First-principles data

With HSE03, we obtain for a sheet of BiSbTe3 an ionization potential of 5.50 eV.
Calculations on Li2Hf2MnF14 in C2/m with PBE+U yield a net moment of 0.16 μB per atom.
Calculations on CoAuCu2Sn4 in P2/m (-3% biaxial strain in the (001) plane) with PBEsol yield a density of states within about 0.2 eV of the Fermi level of 0.505 states/eV per atom, an energy relative to the unstrained cell of 16.29 meV/atom and a mean in-plane stress, positive in tension of -4.473 GPa.
With rev-vdW-DF2, we obtain for Sc2Ge2Te5 in P-3m1 (-3.6% uniaxial strain along [0001], other dimensions held) a hole mass (harmonic mean over directions) of 0.312 m_e, an energy relative to the unstrained cell of 7.528 meV/atom and a uniaxial stress, positive in tension of -2.465 GPa.
With PBE, we obtain for ZnFeNiO4 in Imma (-0.5% biaxial strain in the (100) plane) a density of states within about 0.4 eV of the Fermi level of 0.445 states/eV per atom, a largest spin moment on one atom of 1.290 μB, an energy relative to the unstrained cell of 0.430 meV/atom and a mean in-plane stress, positive in tension of -1.332 GPa.
With PBE+D3(BJ), we obtain for cadmoselite (CdSe) ((11-20)-plane biaxial strain: +0.8%) a lowest optical phonon at the zone centre (negative if imaginary) of 27.69 cm⁻¹.
With PBE, we obtain for monoclinic Ni4SiGe3 in Pm ((010)-plane biaxial strain: +2%) (remark: doubtful) an energy relative to the unstrained cell of 4.469 meV/atom.
Calculations on monoclinic PbCd5S3Se3 in Cm (+2.25% [100]/[010] shear strain) with PBEsol yield an energy relative to the unstrained cell of 0.235 meV/atom and a shear stress of 0.119 GPa.
Calculations on orthorhombic TaTi2VSi4 in Pmm2 with LAK (remark: doubtful: it includes the strain energy of another functional's geometry) yield an energy of formation of -0.30 eV per atom.
Calculations on orthorhombic W3MoO12 in Pmmm (ε_[100] = -1%, uniaxial) with CHGNet 0.3.0 (machine-learned potential) yield a volume of 14.3 Å³ per atom.
Calculations on trigonal WTaSeTe3 in P3m1 with r²SCAN yield a density of states within about 0.2 eV of the Fermi level of 0.526 states/eV per atom.
With PBEsol, we obtain for L12 AgAu3 in Pm-3m ((001)-plane biaxial strain: +1%) a volume of 16.9 Å³ per atom.
With LDA+U, we obtain for trigonal V2Sn2S7Se in P3m1 a net moment of 0.18 μB per atom.
Calculations on monoclinic Ga8P5As3 in Pm with r²SCAN (remark: doubtful: it includes the strain energy of another functional's geometry) yield an energy of formation of -0.47 eV per atom.
With GFN1-xTB (tight binding), we obtain for hexagonal NbSSe in P-6m2 ((0001) plane strained biaxially by +1.5%, remaining dimensions unchanged) a density of states within about 0.4 eV of the Fermi level of 1.059 states/eV per atom, an energy relative to the unstrained cell of 3.517 meV/atom and a mean in-plane stress, positive in tension of 1.858 GPa.
With HSE06@PBE, we obtain for trigonal PbHgS2 in P3m1 a computed band gap of 1.39 eV.
Calculations on orthorhombic MnO2 in Pnnm with PBE yield a net moment of 0.00 μB per atom.
With PBEsol, we obtain for rhombohedral TiBiFe2O6 in R3 ((0001)-plane biaxial strain: +3%) a density of states within about 0.2 eV of the Fermi level of 0.745 states/eV per atom, a largest spin moment on one atom of 3.562 μB and a mean in-plane stress, positive in tension of 7.301 GPa.
With PBE0@PBE, we obtain for tetragonal ZnSnO2 in P4mm a computed band gap of 2.96 eV.
Calculations on hexagonal Co3NiCu3In in P-6m2 with PET-OMat-S (machine-learned potential) yield a bulk modulus of 146 GPa.
Calculations on Ru2Rh in C2/c (+2.4% uniaxial strain along [001], other dimensions held) with PBEsol yield a density of states within about 0.2 eV of the Fermi level of 0.907 states/eV per atom.
With PBE, we obtain for MgZn3SnO6 in R3m (+0.5% uniaxial strain along [1-100]) a lattice constant a of 3.394 Å, a lattice constant c of 40.93 Å, a density of 5.329 g/cm³, a mean distance to the nearest neighbour of 2.024 Å, a shortest distance from Zn to its first shell of neighbours of 2.010 Å and a longest distance from Zn to its first shell of neighbours of 2.285 Å.
With PBEsol, we obtain for W2MoCo in Fm-3m (+0.8% uniaxial strain along [111]) a lattice constant a of 6.130 Å, a density of 15.07 g/cm³, a mean distance to the nearest neighbour of 2.648 Å, a shortest distance from Mo to its first shell of neighbours of 2.649 Å, a longest distance from Mo to its first shell of neighbours of 2.670 Å and a mean transverse strain of -0.236 %.
With PBEsol, we obtain for tetragonal CdZnCl4 in I-4 ((100)-plane biaxial strain: -1.5%) a volume of 27.4 Å³ per atom.
Calculations on TiSiO4 in Pmn21 with MACE-MPA-0 (machine-learned potential) yield a volume of 9.3 Å³ per atom.
With PBEsol, we obtain for K2TaNbS6 in R3m (at 4 GPa) a volume of 21.6 Å³ per atom.
With r²SCAN, we obtain for monoclinic ZnSiN2 in P2_1/c (P = 5 GPa) a density of 4.780 g/cm³, a mean distance to the nearest neighbour of 1.786 Å and a shortest distance from Zn to another atom of 1.950 Å.
Calculations on monoclinic Si2GeO6 in C2 ((010) plane strained biaxially by +1.6%, remaining dimensions unchanged) with PBE yield an energy relative to the unstrained cell of 2.256 meV/atom and a mean in-plane stress, positive in tension of 1.616 GPa.
With PBE+D3(BJ), we obtain for trigonal ZrSeS in P3m1 (lattice parameters set to SnSeS values) a hole mass (harmonic mean over directions) of 0.623 m_e.
With HSE03, we obtain for rhombohedral MnCoC2O6 in R-3 a largest spin moment on one atom of 4.259 μB.
Experimentally, GaInO3 (β-Ga2O3 type, C2/m) has a band gap of 3.3 eV (approximate). Calculations on monoclinic GaInO3 in Cm with HSE06@PBE yield a computed smallest direct gap of 2.637 eV.
Calculations on rhombohedral NiSnBr6 in R3 with LDA (VWN) yield a computed band gap of 0.81 eV.